## FeNiB₂ (Imma, #74), +1.5% isotropic strain within the (001) plane
DFT-LDA results
total magnetic moment per atom: 0.16 Bohr magnetons per atom

## TiCo (Pm-3m)
vdW-DF-cx results
remark: doubtful
total magnetic moment per atom: 0.08 Bohr magnetons per atom

## Cr₃SnO₈ (Pmmm, #47)
DFT (PBE) results
total magnetic moment per atom: 0.50 Bohr magnetons per atom

## CoSi2 (P4/mmm)
DFT (PBEsol) results
remark: doubtful
total magnetic moment per atom: 0.03 Bohr magnetons per atom

## Cs4Cr2S5 (Cm)
r2SCAN meta-GGA results
total magnetic moment per atom: 0.55 Bohr magnetons per atom

## CoNi₂Al (R3̄m, #166)
DFT (PBE) results
total magnetic moment per atom: 0.56 Bohr magnetons per atom

## CuZnTi₂O₆ (R3, #146)
DFT (PBE) results
remark: doubtful
total magnetic moment per atom: 0.10 Bohr magnetons per atom

## Cr2VTe4 (C2/m), -3% biaxial strain in the (001) plane
DFT (PBEsol) results
total magnetic moment per atom: 1.01 Bohr magnetons per atom

## BaCo₂AsPO₈ (R3, #146)
DFT-LDA results
total magnetic moment per atom: 0.46 Bohr magnetons per atom

## MnTe₂ (manganese ditelluride) (Pa3̄, #205)
DFT (PBEsol) results
total magnetic moment per atom: 1.07 Bohr magnetons per atom

## VZrCN (P3m1, #156)
DFT (PBEsol) results
total magnetic moment per atom: 0.10 Bohr magnetons per atom

## Ru₂FeNi (C2/m, #12), -2.4% isotropic strain within the (001) plane
PW91 results
total magnetic moment per atom: 0.55 Bohr magnetons per atom

## Fe2CoNi (Pmmm), +3% biaxial strain in the (100) plane
DFT (PBE) results
total magnetic moment per atom: 1.84 Bohr magnetons per atom

## Mn3Pt9B5 (Amm2)
DFT (PBE) results
total magnetic moment per atom: 0.25 Bohr magnetons per atom

## MnCoAgSn (F-43m)
WC results
total magnetic moment per atom: 1.04 Bohr magnetons per atom

## MnNiW2O8 (C2/m)
PBE+U results
total magnetic moment per atom: 0.58 Bohr magnetons per atom

## SnReS₃Se (P3m1, #156), 1 GPa
rVV10 results
total magnetic moment per atom: 0.14 Bohr magnetons per atom

## Sr₆VMn₃O₁₄ (Amm2, #38)
PBE+U results
total magnetic moment per atom: 0.13 Bohr magnetons per atom

## NiPS₃ (nickel phosphorus trisulfide) (C2/m, #12), uniaxial [100] strain of -1%
DFT-LDA results
total magnetic moment per atom: 0.00 Bohr magnetons per atom

## CoNiSi (F4̄3m, #216), fixed PtNiSi cell
DFT (PBEsol) results
remark: doubtful
total magnetic moment per atom: 0.66 Bohr magnetons per atom

## Ni₄TiGeO₈ (F4̄3m, #216), +1.5% isotropic strain within the (111) plane
DFT (PBE) results
total magnetic moment per atom: 0.57 Bohr magnetons per atom

## Re3VS5Se3 (P3m1)
DFT (PBE) results
total magnetic moment per atom: 0.00 Bohr magnetons per atom

## fluorite-type chromium dihydride, fixed VH₂ cell
r2SCAN meta-GGA results
total magnetic moment per atom: 1.06 Bohr magnetons per atom

## Ca₃Mn₂O₇ (Cmcm, #63), -1.2% isotropic strain within the (001) plane
DFT-LDA results
total magnetic moment per atom: 0.50 Bohr magnetons per atom